Hf3Si2N6 (P63/mmc) / r2SCAN / density 9.56 g/cm3 / energy relative to competing phases 136 meV/atom / atomization energy per atom 6.70 eV atom⁻¹ / total DOS at the Fermi energy 0.07 per eV per atom
V15TiMgLi12Na3O48 (P1, no. 1), nonmagnetic calculation / r2SCAN / density 3.00 g/cm3 / atomization energy per atom 5.48 eV atom⁻¹
K3Sc4Te8 (C2/m) / r2SCAN+rVV10 / volume per atom 32.0 Å^3/atom
AuCs2N3(1 1 2) surface (P4/mbm, no. 127) / r2SCAN+rVV10 / VBM depth below vacuum 4.48 eV
W5TaKS12 (Pm, no. 6) / r2SCAN+rVV10 / E_f -1.03 eV atom⁻¹
CaC2S2O6F6(01-12) surface (R-3, no. 148) / r2SCAN+rVV10 / surface formation energy 0.14 J m⁻²
Al2PbSr3Sb2O12 (Pn-3m, no. 224) / r2SCAN / modulus of elasticity in shear 113 GPa / Young's modulus of elasticity 279 GPa
ZnSe / r2SCAN+rVV10 / E_f -0.82 eV atom⁻¹ [lab value: formation enthalpy -163 kJ/mol (298 K)]
AlNi4Mg12Ca2LiO20 (C2/m, no. 12) / r2SCAN+U+rVV10 / density 4.19 g/cm3 / energy relative to competing phases 48 meV/atom
CrCuO4 (Pnma, no. 62) / r2SCAN+U+rVV10 / density 4.18 g/cm3 / energy relative to competing phases -26 meV/atom
FeGaCrO4 (Imma) / r2SCAN+U / modulus of elasticity in shear 71 GPa / Young's modulus of elasticity 189 GPa
Co2AcSi2 (Pnma, no. 62) / r2SCAN / density 7.56 g/cm3 / energy relative to competing phases 92 meV/atom / atomization energy per atom 4.95 eV atom⁻¹ / total DOS at the Fermi energy 0.55 per eV per atom
KNaAl2Te2S2 (P4212) / r2SCAN+rVV10 / density 3.45 g/cm3 / energy relative to competing phases 68 meV/atom / atomization energy per atom 3.71 eV atom⁻¹
InTlNa2S4 (P2/m, no. 10) / r2SCAN / density 4.74 g/cm3 / energy relative to competing phases 6 meV/atom / atomization energy per atom 3.20 eV atom⁻¹
Ti3N4 (Cmmm, no. 65) / r2SCAN / density 4.52 g/cm3 / atomization energy per atom 6.25 eV atom⁻¹ / total DOS at the Fermi energy 0.176 per eV per atom
La4O4SeS2 (Amm2, no. 38) / DD-RSH-CAM with spin-orbit coupling / computed bandgap 3.62 eV
Zn4Li3SbS8 (P-4, no. 81) / r2SCAN / modulus of elasticity in shear 23 GPa / Young's modulus of elasticity 59 GPa
In2VO8As (Amm2, no. 38), neutral oxygen monovacancy, O-rich / r2SCAN / ΔE_f 2.32 eV
Pt17PdS36 (P2/m, no. 10) / HSE06+D3 / total magnetic moment per atom 0.00 μB per atom
AlFeMn2Zr2(0 2 1) surface (Cmcm, no. 63) / r2SCAN / surface formation energy 2.06 J m⁻²
Li2NaSF (P63/mmc, no. 194) / r2SCAN+rVV10 / volume per atom 15.1 Å^3/atom
LiCuAl (P3m1), (01-12) surface / PBEsol / surface formation energy 1.20 J m⁻²
Ba2NiH4 (Pnma), neutral Ba vacancy, Ba-rich / r2SCAN+rVV10 / ΔE_f 2.82 eV
cubic perovskite NbBaO3 / r2SCAN / total magnetic moment per atom 0.00 μB per atom